DFT results

r2SCAN run on GaZnNi3Ge in No. 187 finished: net magnetic moment μ = 0.00 Bohr magnetons per atom
r2SCAN run on Ta2H3 in No. 167 finished: shear modulus = 71 GPa, Young's modulus = 192 GPa
r²SCAN+rVV10 run on TlSn2Br5 in Pna21, (110) surface finished: surface energy per unit area = 0.24 J m-2
r2SCAN run on In4ZnCo2Mg in No. 58 (remark: the magnetic order is undecided) finished: maximum local moment m_max = 0.18 μ_B, saturation magnetic polarisation J_s = 0.02 T, unsigned degree of spin polarisation at E_F = 28 %, energy change from FM to the most stable non-FM ordering = 1.5 meV per magnetic atom
HSEsol run on HfAuCsS3 in No. 63 finished: formation enthalpy = -1.26 eV atom⁻¹
r2SCAN run on Mg2SnGeN4 in I-4 finished: incompressibility = 147 GPa
HSE06 run on orange HgI2 in No. 137 finished: calculated band gap = 2.19 eV [measured: HgI2 (tetragonal (red), P42/nmc): band gap 2.1 eV (single crystal)]
r2SCAN run on MnFeNi6 in Fm-3m finished: maximum local moment m_max = 3.51 μ_B, saturation magnetic polarisation J_s = 1.44 T, unsigned degree of spin polarisation at E_F = 30 %, energy change from FM to the most stable non-FM ordering = 108 meV per magnetic atom
Boltzmann equation in r²SCAN+rVV10, with Be's mass set to 65.4 run on chalcopyrite SnBeN2, temperature: 300, mass of: Be, mass: 65.4 finished: orientation-averaged phonon thermal conductivity at 300 K from the Boltzmann transport equation using r²SCAN and a modified mass for one element = 25.61 W m⁻¹ K⁻¹, phonon thermal conductivity κ_ph in the highest-κ direction at 300 K, from the Boltzmann equation with r2SCAN and a modified mass for one element = 26.24 W m⁻¹ K⁻¹, lowest directional κ_L at 300 K (r2SCAN, phonon BTE, mass of one element altered) = 24.35 W m⁻¹ K⁻¹, κ_lat anisotropy ratio (max/min) at 300 K from the r2SCAN phonon BTE with mass substitution on a single element = 1.08, κ_lat (avg., isotopically pure, 300 K, r2SCAN-BTE, mass of one element modified) = 27.09 W m⁻¹ K⁻¹, mean fractional linewidth ⟨Γ/ω⟩ at T = 300 K from the phonon BTE (r2SCAN, one element assigned a different mass) = 0.76 %
PBEsol run on MgZn2As2 in P-3m1, temperature: 300 finished: phonon thermal conductivity κ_ph in the best heat-conducting direction at 300 K (Boltzmann transport, PBEsol functional) = 2.95 W m⁻¹ K⁻¹, average lattice thermal conductivity of the isotopically pure crystal at 300 K (BTE, PBEsol) = 2.65 W m⁻¹ K⁻¹, relative contribution of four-phonon processes to the scattering of heat-carrying modes at 300 K, from the Boltzmann transport equation with the PBEsol functional = 14.0 %, MFP above which phonons contribute half of κ_L at 300 K from the Boltzmann transport equation with PBEsol = 12.6 nm, phonon thermal conductivity in the a direction at 300 K from the BTE with PBEsol force constants = 2.95 W m⁻¹ K⁻¹, BTE-calculated LTC parallel to the b axis at 300 K using the PBEsol functional = 2.95 W m⁻¹ K⁻¹
r2SCAN run on KBaBiUO7 in Imma, (001) surface (remark: may be polar) finished: surface energy per unit area = 0.86 J m-2
r2SCAN run on monoclinic ScOF in P21/c finished: formation enthalpy = -4.08 eV atom⁻¹
r2SCAN run on NiCo3Fe8(0001) surface in No. 164 finished: surface energy per unit area = 2.48 J m-2
r²SCAN+rVV10 run on In4ON3 in No. 121 finished: shear modulus = 43 GPa, Young's modulus = 116 GPa
anisotropic Eliashberg theory in r²SCAN run on Ni2ScB2C in No. 63 finished: anisotropic Eliashberg T_c (r2SCAN, with any spin-orbit correction) = 0.0 K
r2SCAN run on Ru3Y2Ge in No. 166 (remark: the magnetic order is undecided) finished: maximum local moment m_max = 0.81 μ_B, saturation magnetic polarisation J_s = 0.22 T, unsigned degree of spin polarisation at E_F = 3 %, energy change from FM to the most stable non-FM ordering = 1 meV per magnetic atom
vdW-DF3-opt2 run on 2H-MoTe2 finished: mass per unit volume = 7.72 g cm⁻³, decomposition energy ΔE_d (compound minus competing phases) = -79 meV/atom [measured: density 7.7 g/cm³ (hexagonal, 298 K)]
perturbation theory (r²SCAN) run on Pb4Te2SeS in R-3m, temperature: 300, bands: hse06, carriers: electrons, doping: 19 finished: ε_inf specified in the AMSET settings = 19.2
r2SCAN run on Ca4YN3 in R-3m finished: net magnetic moment μ = 0.00 Bohr magnetons per atom
PBEsol run on Zr2OsPtSb2 in P-4m2, (001) surface (remark: may be polar) finished: surface energy per unit area = 1.81 J m-2
HSE06 run on Hg3Bi2O6 in No. 167 finished: calculated band gap = 3.46 eV
Meep, on r²SCAN with the gap of HSE06 run on Ir8V3NbSc4Sb8 in No. 5 finished: wire-grid PER at 365 nm = 58.3 dB, WGP transmittance at 365 nm = 58 %
r2SCAN run on NiNbVO6 in C2/m finished: lowest Γ-point optical vibrational wavenumber = 62 1/cm
r2SCAN run on Al3MgB8 in No. 191, non-spin-polarized finished: formation enthalpy = -0.13 eV atom⁻¹
self-consistent phonons (a learned potential corrected by r²SCAN+rVV10, on DFT's structure as the potential relaxed it when warm) run on NaSrCu2Sb2 in P-3m1, temperature: 300 finished: static ω_min in the supercell (SCPH, r2SCAN-corrected ML potential, T = 300 K) = 27 1/cm, lowest cell-doubling ω_static (SCPH, 300 K, r2SCAN-corrected MLP) = 27 1/cm, static SCPH frequency of the lowest zone-center optical mode at 300 K using an r2SCAN-corrected MLIP = 54 1/cm, anharmonicity measure σ including zero-point motion at 300 K from SCPH with an r2SCAN-corrected potential = 0.24, SCPH atomic volume at 300 K using an r2SCAN-corrected potential = 25.09 Å³/atom, F_vib(300 K, SCPH, r2SCAN-corrected MLIP) = -47.1 meV/atom
r²SCAN+U run on AuCo4Cu3O8 in No. 187 finished: atomic volume = 10.1 Å³/atom
r²SCAN+rVV10 run on Zr2TiGeO8 in I-4 finished: incompressibility = 225 GPa
r²SCAN+U run on VTaO4 in No. 113 finished: formation enthalpy = -2.96 eV atom⁻¹
r2SCAN run on Co3Ge4Si3(3 3 2) surface in No. 229, non-spin-polarized finished: surface energy per unit area = 1.10 J m-2
r²SCAN+rVV10 run on Ga2Sb2Te5 in No. 164 finished: mass per unit volume = 5.88 g cm⁻³, decomposition energy ΔE_d (compound minus competing phases) = 13 meV/atom, crystal binding energy relative to isolated atoms = 2.91 eV atom⁻¹
HSE06 run on Cu2ZnBSe3Br in Pmn21 finished: calculated band gap = 1.58 eV
HSE06 run on ordered PtTe0.5Se0.5 in No. 94 finished: atomic volume = 21.9 Å³/atom